Calculated properties

V2Re in P-3m1, (11-21) surface | r2SCAN | surface formation energy: 3.60 J/m2
cubic Sr₃Zn₃Te₂O₁₂ in Ia3̄d | r²SCAN+rVV10 | E_f: -2.14 eV atom⁻¹
double perovskite Sr₂YBiO₆ | r²SCAN+rVV10 | total magnetic moment per atom: 0.00 μB/atom
triclinic magnesium molybdate in P1̄, (001) slab | r²SCAN+rVV10 | surface formation energy: 0.57 J/m2
Zr16C8Te7I in P-6m2 | r2SCAN | E_f: -1.02 eV atom⁻¹
half-Heusler ZrIrAs | HSE06 | calculated band gap: 1.06 eV
Lu15Co19Ni14 in R3m | r2SCAN | crystal density: 10.95 g/cc | energy relative to the most stable decomposition products: 43 meV per atom | cohesive energy E_c: 4.86 eV atom⁻¹ | DOS(E_F): 0.62 per eV per atom
MgCdTe2 in I-42d, (001) surface | r²SCAN+rVV10 | surface formation energy: 0.54 J/m2
orthorhombic PaCo₅H₂ in Cmmm | r2SCAN | max. atomic moment: 2.00 Bohr magnetons | saturation magnetisation μ_0M_s: 0.83 T | absolute spin polarisation at the Fermi level: 6 % | magnetic energy difference ΔE = E_other − E_FM (lowest-energy other order): 59 meV per magnetic atom
orthorhombic Cu₆AuO₈ in Immm, (100) slab | r2SCAN | surface formation energy: 1.02 J/m2
rhombohedral SrGe₃ in R3̄m | r²SCAN+rVV10 | shear modulus G: 38 GPa | tensile modulus: 94 GPa
tetragonal Hf₂₄Os₃₀Ga₁₁ in I4/m | r2SCAN | shear modulus G: 129 GPa | tensile modulus: 327 GPa